Calculations on NbRhNi₂(001) in Pmmn (thickness t = 9.2 Å) with GGA-PBEsol yield a work function of 4.64 eV.